First-principles data

[RPBE-D3//r2SCAN+rVV10] adsorbed CF3COOH on alpha-cristobalite SiO2(101), 4.9 single SiOH/nm², coverage 0.61 per nm², intact (remark: the same calculation in r2SCAN+rVV10 missed its lab check): adsorption energy (negative if bound) = -0.68 eV
[r2SCAN+rVV10] atomic H adsorbed on fluorinated α-Al2O3(1-102), with 8.2 terminal F and 8.2 bridging F per nm², coverage 0.82 per nm² (remark: not checked against measurements; the surface is metastable, as it has a lower form): adsorption energy (negative if bound) = -0.07 eV, adsorption energy E_ads, with ½ E(H2) as the adsorbate reference = 2.26 eV
[ωB97M-V//r2SCAN+rVV10] atomic Cl adsorbed on chlorinated monoclinic HfO2(-111), with 2.3 terminal Cl and 6.9 bridging Cl per nm², coverage 0.76 per nm² (remark: not checked against measurements): adsorption energy (negative if bound) = -0.32 eV, adsorption energy E_ads, with ½ E(Cl2) as the adsorbate reference = 0.93 eV
[vdW-DF2] benzene adsorbed on Ru(0001), with a full layer of H in fcc hollows, coverage 0.99 per nm², intact (remark: not checked against measurements): adsorption energy (negative if bound) = -0.43 eV